First-principles data

r2SCAN+rVV10 predicts that a CdO (100)/SnO₂ (100) junction, fit 2 has an interface separation energy of 0.705 J/m2, a closest atomic contact across the interface of 2.05 angstrom and an interfacial dipole shift of -2.21 eV.
r2SCAN+rVV10 with HSE06 band edges gives I-42m Cu2CdSiTe4(001) on Fd-3m Si(100) a VBO (Cu₂CdSiTe₄ − Si) of 0.466 eV and a CBO (Cu₂CdSiTe₄ − Si) of 0.490 eV.